Calculated properties

LDA run on wurtzite AlN co-doped with Zn (25% of cation sites) and Ge (25% of cation sites), fully relaxed, single Al24Zn12Ge12N48 SQS (remark: the same calculation in HSE06 missed its lab check) finished: calculated band gap (counting any defect levels) = 1.48 eV